[HSE06] Si dangling bond (backed by three C) with P in place of the Si near the interface of SiO2 on the polar faces of 4H-SiC (model 3), 4H-SiC(0001) Si-face/SiO2, interface no. 1, 0.7 Å on the semiconductor side (remark: one site in one model): total spin magnetization in charge state +1 = 1 μ_B, shortest bond distance from the P atom, to a neighbouring C, charge state +1 = 1.803 Å, IAO-based partial atomic charge on P at total charge +1 = 0.96 e, largest Hirshfeld atomic magnetic moment, on P, in charge state +1 = 0.53 μ_B